| compound | system | functional | remark | result |
|---|---|---|---|---|
| w-AlN | defect pair of a Mg-for-Al substitution and a Be-for-Al substitution, in its lowest form at each charge | r2SCAN meta-GGA | its two charges lie on unlike sites or axes; not checked against measurements | transition level above valence band (0/-1) 0.29 eV; pressure coefficient of the transition level's height above the valence band (0/-1) -17 meV/GPa; pressure coefficient of the transition level's depth below the conduction band (0/-1) 59 meV/GPa |
| (001)-oriented SrRuO$_{3}$/P4mm-PbTiO$_{3}$/SrRuO$_{3}$ heterostructure with RuO$_{2}$-terminated electrodes under short-circuit boundary conditions | 17 cation planes thick, ending in PbO, cubic perovskite SrRuO3 strained to fit the film, abrupt single-domain model, with Ca in place of all the outermost cations at its top interface | PBEsol on r²SCAN+rVV10 geometries | not checked against measurements; sensitive to spin; a band edge is near the Fermi level in r2SCAN+rVV10, so carriers may spill into the film | difference between the polarities in the two interfaces' mean electron barrier (polarized up minus down) -0.13 eV |
| pristine GaN(10$\bar{1}$0) | ordered monolayer of the phosphonic acid C2H7O3P (R-PO(OH)2 → RPO3H* + H*, R = ethyl, H* on a surface anion) | BEEF-vdW on rev-vdW-DF2 geometries | not checked against measurements; a small difference, which magnifies errors; at one density or more, protons moved, so the layer isn't quite the equation's product | reaction energy per added molecule (on going from 2.43 to 3.04 per nm², negative if favourable) -5.4 eV; reaction energy per added molecule (on going from 3.04 to 4.06 per nm², negative if favourable) -1.2 eV |
| cubic O$_{3}$Sc$_{2}$ | defect pair of the O vacancy and a Zr-for-Sc substitution, in its lowest form at each charge | HSE06 hybrid DFT | not checked against measurements | transition level above valence band (0/-1) 5.28 eV; pressure coefficient of the transition level's height above the valence band (0/-1) 13 meV/GPa; pressure coefficient of the transition level's depth below the conduction band (0/-1) -5 meV/GPa |